Calculated properties

With PET-OMat-S (machine-learned potential), we obtain for V3CoNi2 in P4/mmm (remark: without LO-TO splitting) an ω_max(Γ) of 283 cm⁻¹.

Calculations on a neutral O vacancy (site 3 of 3) in K2SrTa2O7 in I4/mmm (24-atom cell) with HLE17 (remark: doubtful: the moment doesn't fit the electron count, so bands are partly filled on this k-mesh) yield a total spin magnetic moment of the cell of 1.875 μB and a largest atomic spin magnetic moment of 0.539 μB.

Calculations on the neutral point defect V(Ga) (next to 6 Ru and 3 Sc) in ScRuGa in P-62m (27-atom cell, from the pure elements) with PBEsol yield an E_f of 2.98 eV.

Calculations on the point defect Li(Zn) in ZnMn₃O₇ in R-3 (1 in 4) with GAM (remark: not the ground state; doubtful: it includes the strain energy of another functional's geometry) yield a substitutional energy of 0.29 eV.

With LDA, we obtain for a (100)-oriented CsAlCl₄ surface in Pnma (17.5 Å film) an ionization energy of 7.00 eV.

With PBEsol, we obtain for a (110)-oriented Mg₃Y₄Ru₂ surface in P2/m (3.4 Å film) an electronic density of states near the Fermi level (within about 0.2 eV) of 0.819 states/eV per atom.

Calculations on the point defect Cl(S) in Zn₃SSe₂ in Cc (1 in 6) with r²SCAN yield a lattice parameter a of 6.877 angstrom, a b of 11.92 angstrom, a cell parameter along the c axis of 6.864 angstrom, a ⟨d⟩ from the doped site to its 4 NNs of 2.570 angstrom and a change in cell volume per atom of 2.192 %.

With r2SCAN+rVV10, we obtain for a neutral vanadium antisite on the Co site in VCo₂Ga₃ in P4/mmm (24-atom cell) (remark: doubtful) an electronic density of states near the Fermi level (within about 0.4 eV) of 0.498 states/eV per atom, a spin polarization near EF of 6.30 %, a total spin magnetic moment of the cell of 7.015 μB and a largest atomic spin magnetic moment of 1.778 μB.

Calculations on the point defect Sc(Ta) in Ti₂Ta₂C₃ in P-1 (1 in 8) with r²SCAN yield a substitutional energy of -0.09 eV.

Calculations on an atomically thin sheet of ordered In₀.₅Ga₀.₅S in P6₃mc (2 layers) with vdW-DF-cx yield an average electron effective mass of 0.21 m0.

Calculations on the (100) surface of AgPbSeF in P4/nmm (12.3 Å film) with HSE06 yield a computed smallest valence-to-conduction band gap at the same k-point of 2.198 eV.

Calculations on a (110)-oriented Co₄ZnAl₅ surface in P4/mmm (4.0 Å film) with PBEsol yield an E_vac − EF of 4.73 eV.